formula  system  theory  remark  mean energy of the second-lowest majority-spin Ce f level in the conduction band (above the valence band edge) [eV]  bottom of the second-lowest majority-spin Ce f level in the conduction band (above the valence band edge) [eV]  top of the second-lowest majority-spin Ce f level in the conduction band (above the valence band edge) [eV]  filling of the second-lowest majority-spin Ce f level in the conduction band [%]  share on Ce of the second-lowest majority-spin Ce f level in the conduction band [%]
monoclinic Ga$_2$O$_3$ (β phase, C2/m) with a substitutional Ce density of 6.3×10²⁰/cm³ (1.67% of the Ga lattice sites)  periodic array of neutral dopants, site beside 6 O, at the undoped r2SCAN lattice, no spin-orbit coupling  r2SCAN meta-GGA  not checked against measurements; dopant states pin the Fermi level, so the carrier count is an estimate  4.85  4.57  5.06  0.0  89